First-principles data

Q: What does RPBE on r²SCAN geometries give for the recoil ejection of MoCl2 from the surface of initially bare Mo(110), then modified (added Cl: 7.2 per nm²) (kick along the outward normal to the group MoCl2 as a whole with ligands that it shared with its neighbours, which has 10 Mo-Mo and 4 Cl-Mo bonds to the surface and whose Mo lies 1.90 Å below the highest atom, 0.84 nm² cell at 0 K) (remark: the same calculation in r2SCAN missed its lab check on differences between elements' cohesive energies)?
A: The ΔE for removal of neutral MoCl2 to infinity (all atoms frozen) is 8.84 eV.

Q: What does r²SCAN on HSE06 geometries give for Sc on C's site in C in Fd-3m (charge 0, spin 1/2, about Cs symmetry, nucleus: C with 3 C at 1.46 to 1.51 Å and 1 Sc at 1.86 Å, with the most spin, mean of 2 alike)?
A: The integrated spin magnetization in the atom's Voronoi volume is 0.297 electrons.

Task: estimate the r²SCAN+rVV10 result for polar orthorhombic (Pca21) HfO2 with Y on 12.5% of the cation sites and Mo on 6.25% of the cation sites (stress-free, one quasi-random Hf26Y4Mo2O64 cell, lowest unconstrained path found for polarization reversal in 32 formula units) (remark: not checked against measurements; the saddle is unconfirmed; its saddle is one of uniform reversal).
Answer: polarization switching barrier 29.0 meV per formula unit

Q: What does r²SCAN+rVV10 on rev-vdW-DF2 geometries give for an ordered monolayer of the phosphonic acid C4H11O3P (R-PO(OH)2 → RPO3H* + H*, R = butyl, H* on a surface anion) on bare rutile TiO2(110) (5.23 molecules per nm², 2 per cell) (remark: not checked against measurements; sensitive to the slab's thickness; not every molecule is bonded to the surface; protons moved, so the layer isn't quite the equation's product)?
A: The average reaction energy per adsorbate (uncoated surface and gas as reference, negative = favourable) is -2.35 eV.

Q: What does rev-vdW-DF2 give for an ordered monolayer of the carboxylic acid C7HF5O2 (R-COOH → RCOO* + ½ H2, R = pentafluorophenyl) on bare Ru(0001) surface (3.17 molecules per nm², 2 per cell)?
A: The mean number of surface anchoring bonds is 2 per molecule and the average distance from the adsorbate's O to the surface Ru atoms it is bonded to is 2.09 Å.

Task: estimate the r²SCAN+rVV10 on rescaled r²SCAN geometries result for the bound F–vacancy pair, with the vacancy on the C site, in hexagonal Ta2AlC in P6_3/mmc (F next to 3 Ta and 3 Al, including the vacancy's formation, F taken from HF with release of H2, removed C referred to the pure element) (remark: not checked against measurements; a site further from the vacancy may bind it more).
Answer: dissolution energy neglecting zero-point vibrations 3.44 eV and E_sol incl. r2SCAN ZPE 3.39 eV

Q: What does r2SCAN give for a freestanding 3.02-nm-thick (111)-oriented thin film of cubic ScAl in Pm-3m (31 atomic layers, both faces Al-terminated, 300 K, current along [10-1], by projection on atomic spheres)?
A: The fraction of the ballistic conductance carried by layer 7 from the top (Al) is 0.4 %, the fraction of the ballistic conductance carried by layer 8 from the top (Sc) is 6.0 %, the fraction of the ballistic conductance carried by layer 9 from the top (Al) is 0.4 %, the fraction of the ballistic conductance carried by layer 10 from the top (Sc) is 7.0 %, the fraction of the ballistic conductance carried by layer 11 from the top (Al) is 0.6 % and the fraction of the ballistic conductance carried by layer 12 from the top (Sc) is 7.0 %.

Task: estimate the ωB97M-V//ωB97X-D3(BJ) result for gaseous WClBr4 (name: tetrabromochlorotungsten) (remark: not checked against measurements; unsure, as CCSD(T) disagrees).
Answer: vertical ionization energy 8.74 eV